Calculated properties

Within MACE-MPA-0+D3(BJ) (machine-learned potential), Ga₈Te₃Se₅ (P3m1, #156) is found to have a bulk modulus of 34 GPa.

Within DFT-LDA, Si₃Ge₂Sn (I4̄m2, #119) is found to have a bulk modulus of 78 GPa.

Within SevenNet-l3i5 (machine-learned potential), Nb₄SnC₂P (P6̄m2, #187) is found to have a bulk modulus of 170 GPa.

Ti₈C₄NO₃ (R3̄m, #166) was studied in DFT (PBEsol), where its bulk modulus equals 254 GPa.

Within PET-OMAD-S (machine-learned potential), ZrAuZn₂ (Fm3̄m, #225) is found to have a bulk modulus of 128 GPa.

Within DFT (PBEsol), CuAl₅ (Pmmm, #47) is found to have a bulk modulus of 93 GPa.

Rb₂NiBr₅ (I4mm, #107) was studied in DFT (PBEsol), where its bulk modulus equals 13 GPa.

Ir₂B₃ (P6₃/mmc, #194) was studied in DFT (PBEsol), where its bulk modulus equals 307 GPa.

Within DFT-LDA, Cs₄BeAsP (R3m, #160) is found to have a bulk modulus of 17 GPa.

Within HSE06 hybrid DFT, Sr₂MnCu₃As₄ (P4̄m2, #115) (remark: not the ground state) is found to have a bulk modulus of 72 GPa.

Within r2SCAN meta-GGA, Ba₂SrSnO (P4/mmm, #123) is found to have a bulk modulus of 42 GPa.

TiSnSi₂O₈ (Pmmm, #47) was studied in rigid-ion Morse (force field), where its bulk modulus equals 262 GPa.

Fe₃As (Pm3̄m, #221) was studied in DFT (PBEsol), where its bulk modulus equals 56 GPa.

Within r²SCAN+D3(BJ), NbPt3S8 (P-3m1) is found to have a bulk modulus of 45 GPa.

Within DFT (PBEsol), CdHg₄Se₃Te₂ (Imm2, #44) is found to have a bulk modulus of 47 GPa.

Within SevenNet-0 (machine-learned potential), Ba5SrS6 (C2/m) is found to have a bulk modulus of 33 GPa.

Within PET-MAD-S 1.6 (machine-learned potential), CaPd₆In₆ (Immm, #71) is found to have a bulk modulus of 92 GPa.

Sc₂ZrIn (I4/mmm, #139) was studied in MACE-MPA-0 (machine-learned potential), where its bulk modulus equals 63 GPa.

Within PET-MAD-S 1.6 (machine-learned potential), Pd₅Ag₃ (Cmmm, #65) is found to have a bulk modulus of 140 GPa.

Within rev-vdW-DF2, HgSnBi₂ (R3̄m, #166) is found to have a bulk modulus of 44 GPa.

Cs₂TlMnCl₆ (Fm3̄m, #225) was studied in DFT (PBEsol), where its bulk modulus equals 24 GPa.

Within PET-MAD-S 1.6 (machine-learned potential), RaZnPF (P4/nmm) is found to have a bulk modulus of 51 GPa.

CsAuZnTe2 (Cmme) was studied in DFT (PBEsol), where its bulk modulus equals 19 GPa.

SiGeBi₂Te₆ (P31m, #157) was studied in rev-vdW-DF2, where its bulk modulus equals 22 GPa.